First-principles data

With optB86b-vdW on r2SCAN geometries, we obtain for a Ge-for-W substitution ($\mathrm{Ge_{W}}$) in W$_{2}$C in P$\bar{3}$1m (remark: not checked against measurements) a heat of solution of germanium (references: bulk Ge and bulk W) of 2.87 eV.

With r²SCAN, we obtain for Sn in an interstitial position ($\mathrm{Sn_{i}}$) in HfC in Fm$\bar{3}$m (remark: not checked against measurements; it pushes an atom of C off its site) a Sn defect formation energy (reference: elemental bulk Sn) of 10.19 eV.

Calculations on one NH3 molecule in boron-doped amorphous silica (4 B per 15 Si, Si$_{30}$B$_{8}$O$_{72}$ supercell) (at one cell's lowest site, centred 2.08 Å from the nearest atom of the undisturbed glass, closest contact N to B 1.64 Å) with PBE0-D3(BJ) on r2SCAN+rVV10 geometries (remark: not checked against measurements; the glass is a bond-switching model) yield a solution energy (relative to the free gas, negative if bound) of -1.24 eV.

With r2SCAN on r2SCAN+rVV10 geometries, we obtain for one H2 molecule in Hf$_{2}$Si$_{2}$O$_{5}$N$_{2}$ (amorphous) (at one cell's lowest site, centred 2.59 Å from the nearest atom of the undisturbed glass, closest contact H to Hf 2.58 Å) (remark: not checked against measurements; a learned potential made the glass) a solution energy (relative to the free gas, negative if bound) of -0.17 eV.